Computed values

Within MACE-MPA-0+D3(BJ) (machine-learned potential), a neutral titanium vacancy (V_Ti) in orthorhombic Zr₂TiSiO₈ (Cmm2, no. 35) (48-atom supercell, referenced to the pure elements) is found to have a formation energy of 13.4 eV.
A neutral platinum antisite on the nickel site (Pt_Ni) (site 4 of 8) in orthorhombic FePtPd₂Ni₁₂ (Pmm2, no. 25) (32-atom supercell, referenced to the pure elements) was studied in r2SCAN, where its formation energy equals -0.2 eV.
Within SCAN+rVV10, a neutral nitrogen interstitial defect (Nᵢ) in monoclinic ZrTi₃V₂Si₆ (Pm, no. 6) (24-atom supercell, referenced to the pure elements) (remark: doubtful: it includes the strain energy of another functional's geometry) is found to have a formation energy of -1.2 eV.
Within PBEsol, a neutral Zr vacancy in La3ZrO (Pm-3m) (40-atom cell, from the pure elements) is found to have a formation energy of 0.5 eV.
Within r2SCAN, a neutral chromium antisite on the rhodium site (Cr_Rh) (next to 2 Cr and 10 Rh) in tetragonal CrRh₈ (I4/mmm, no. 139) (27-atom supercell, Rh-rich conditions) (remark: doubtful: the cells may differ in a second way, such as a distortion that only some of them made, so their differences needn't come from the stated change) is found to have a formation energy of -0.8 eV.
A neutral Se vacancy in ScSeS (P-1) (36-atom cell, from the pure elements) was studied in PBEsol, where its formation energy equals 0.3 eV.
Within rVV10, a neutral sulfur vacancy (V_S) (site 1 of 4) in trigonal Hf₄TiS₄Se₆ (P3m1, no. 156) (45-atom supercell, referenced to the pure elements) is found to have a formation energy of 4.1 eV.
A neutral As vacancy in Y4GaAsS2 (P2/m) (32-atom cell, from the pure elements) was studied in r2SCAN, where its formation energy equals 3.9 eV.